LiPd2Sb(1 1 0) surface (No. 225), 6.8 Å thin film; DFT (r2SCAN); density of states within about 0.2 eV of the Fermi level 0.336 states/eV per atom
ordered CuIn0.5Al1.5 (No. 42), neutral point defect In_Al (7-fold site), supercell of 36 atoms; DFT-PBE; mean outward shift of the defect site's first shell of neighbours 0.091 Å; largest shift of a host atom 0.190 Å
BiSb5As6 (No. 8); SevenNet-l3i5 (machine-learned potential); bulk modulus 27 GPa
ordered W0.75Mo0.25Se2 (No. 187), neutral point defect V_W (site 2 of 2), supercell of 36 atoms; rev-vdW-DF2 (remark: doubtful); net spin moment of the cell 0.425 μB; largest spin moment on one atom 0.039 μB
ScAlB2N4 (No. 156); DFT-PBEsol; formation energy -0.92 eV/atom
ZrSnS4 (P2/m); DFT (LDA) (remark: doubtful: it includes the strain energy of another functional's geometry); formation energy -1.01 eV/atom
PbSnSSe(11-20) surface (No. 160), 4.3 Å thin film; PBE0@PBE; ionization potential 5.49 eV
TaNbCN (R3m), (11-20) surface, 9.4 Å film; DFT-PBE (remark: doubtful: it includes the strain energy of another functional's geometry); surface energy 2.72 J/m2
GeS2(10-10) surface (No. 154), 11.5 Å thin film; DFT (r2SCAN) (remark: doubtful: it includes the strain energy of another functional's geometry); surface energy -0.01 J/m2
CdIn2S4 (No. 82); DFT (r2SCAN); hole mass (harmonic mean over directions) 0.503 m_e [lab value: CdIn2S4 (Fd-3m): hole mass 0.3 m_e]
Li3Zn2SbO6 (No. 12); DFT-PBE; theoretical smallest direct gap 2.600 eV
GaCl2 (Pnna), (001) surface, 14.2 Å film; PET-OMat-S (machine-learned potential); surface energy 0.01 J/m2
CrBr2 (No. 12), 2D sheet, 4L; hybrid DFT (HSE06) (remark: not the ground state; doubtful: the step to a band edge, which was taken from another method's bands, may not hold here); theoretical band gap 2.67 eV
15R-SiC, point defect As_C (site 3 of 5), sublattice concentration 1/20; DFT-PBEsol; lattice constant a 3.117 Å; lattice constant c 38.28 Å; mean distance from the doped site to its 4 nearest neighbours 2.221 Å; change in volume per atom 3.719 %
HfO2, (100) surface slab, thickness ~10 Å, S replacing the outermost O atoms; HSE06@PBE; ionization potential 7.21 eV
NaLiNb2O6 (No. 146), point defect F_O (4-fold site), sublattice concentration 1/24; r2SCAN+D3(BJ); substitution energy 0.09 eV